At the DFT (r2SCAN) level, Co6Fe (I4/mmm) shows a bulk elastic modulus of 204 GPa.

According to DFT (r2SCAN), the (211) surface of bcc Cr has a surface energy of 2.94 J/m2. Experimentally, Cr (bcc, Im-3m) has a mean surface energy of 2.32 J/m² (best value, extrapolated to 0 K).

At the DFT (LDA) level, Y8CN3 (R-3m) (compare: mixture) shows a volume V calculated within the local density approximation (LDA) of 20.15 Å3/atom, an E_f (LDA) of -1.091 eV atom⁻¹ and a maximum atomic moment m_max within the LDA of 0.00 μ_B.

At the DFT (r2SCAN) level, the (30-31) surface of Bi2GaLa (P6/mmm) shows a r2SCAN molecular adsorption energy of CO2 of -1.51 eV.

According to r2SCAN+rVV10, TaHfSi (I4/mmm) has a bulk elastic modulus of 176 GPa.

According to DFT (r2SCAN), the (310) surface of In2Ir4SrGe4 (I-42m) (remark: may be polar) has a surface energy of 1.40 J/m2.

At the r2SCAN+U level, CuGdO3 (R-3c) shows a net magnetic moment μ of 0.00 μB per atom.

At the r2SCAN+rVV10 level, the (10-10) surface of rhombohedral TiBaO3 shows an electron affinity at the semilocal level of 3.44 eV and a semilocal IP of 6.18 eV. Measurements on TiBaO3 (phase not stated) find an electron affinity of 3.82 eV (conduction band minimum relative to vacuum).